Simulation summary

Crystal	Symmetry	Case	Theory	Remark	Formation energy [eV/atom]	lab value
B3NPAs	P3m1, No. 156	-	PET-MAD-S 1.6 (machine-learned potential)	-	-0.10	-
Ti4VC2N3	R3m, No. 160	-	TPSS	doubtful: it includes the strain energy of another functional's geometry	-1.38	-
Pt2LiAg3H4	C2	-	DFT-PBEsol	-	-0.06	-
In3AlN4	Pm	-	DFT-PBE	doubtful: it includes the strain energy of another functional's geometry	-0.19	-
BiInSe2Te	R3m, No. 160	-	DFT-PBE	doubtful: it includes the strain energy of another functional's geometry	-0.33	-
Ta4VN5	P-6m2, No. 187	-	DFT-PBEsol	-	-1.33	-
germanium selenide	P63/mmc, No. 194	-	SCAN	doubtful: it includes the strain energy of another functional's geometry	-0.09	GeSe (Pnma): formation enthalpy -0.26066 eV/atom (298.15 K)
RuNb2WC4	Pmm2, No. 25	-	MACE-MPA-0 (machine-learned potential)	-	0.01	-
Ti3Nb3C4	P3m1, No. 156	-	DFT-r2SCAN	-	-0.66	-
ordered Sn0.5Ge0.25Si0.25O2	Cmm2, No. 35	-	DFT-PBE	doubtful: it includes the strain energy of another functional's geometry	-1.69	-
La2YCu3O6	C2/m, No. 12	-	DFT (LDA)	doubtful: it includes the strain energy of another functional's geometry	-2.59	-
Mn3SnN	P-4m2, No. 115	-	DFT-PBE	doubtful	-0.18	-
ordered Ge0.5Si0.5C	P-6m2, No. 187	ordered P-6m2 structure with 50% unlike-atom pairs	DFT (LDA)	doubtful: it includes the strain energy of another functional's geometry	0.63	-
Li4WO4	I4/mmm, No. 139	-	DFT (LDA)	-	-2.16	-
Li4AgCuAs2	R3m	-	DFT (LDA)	doubtful: it includes the strain energy of another functional's geometry	-0.50	-
KAgSnF6	F-43m, No. 216	-	DFT-PBEsol	doubtful: it includes the strain energy of another functional's geometry	-2.26	-
ordered NbW0.5Mo0.5O4	C2/m, No. 12	-	DFT-PBEsol	doubtful: it includes the strain energy of another functional's geometry	-2.35	-
ordered In0.25Ga0.5Al0.25Sb	Cm, No. 8	-	MACE-MPA-0 (machine-learned potential)	-	-0.15	-
VWO5	I4mm, No. 107	-	PW91	-	-2.23	-
scandium monotelluride	P63/mmc, No. 194	-	PET-OMat-S (machine-learned potential)	-	-1.15	-
cuprous aluminate	R-3m, No. 166	-	DFT-PBEsol	-	-1.83	-
KLi2AuO2	P1	-	DFT-r2SCAN	doubtful: it includes the strain energy of another functional's geometry	-1.34	-
Sr2ScTaO6	P4/mmm	-	DFT-PBE	doubtful: it includes the strain energy of another functional's geometry	-3.34	-
CdPb2SeTe2	P3m1, No. 156	-	PET-MAD-S 1.6 (machine-learned potential)	-	-0.44	-
Ge2Sn3O10	Cmmm	-	MACE-MPA-0 (machine-learned potential)	-	-1.78	-
DyFe3Zn2	P6/mmm, No. 191	-	DFT-PBE	-	-0.06	-
VPtS2Se2	P-3m1, No. 164	-	rev-vdW-DF2	-	-0.60	-
BiSbSeTe2	C2/m	-	PBE+D3(BJ)	-	-0.25	-
Ti3Co3GeSi2	P-62m	-	DFT-r2SCAN	doubtful: it includes the strain energy of another functional's geometry	-0.67	-
NbSn2S5Se	P3m1, No. 156	-	r²SCAN+D3(BJ)	-	-0.73	-
ordered GeS0.5Se1.5	P-3m1, No. 164	-	MACE-MPA-0 (machine-learned potential)	doubtful: it includes the strain energy of another functional's geometry	-0.12	-
ReMoS2Se2	P3m1	-	SCAN	doubtful: it includes the strain energy of another functional's geometry	-0.46	-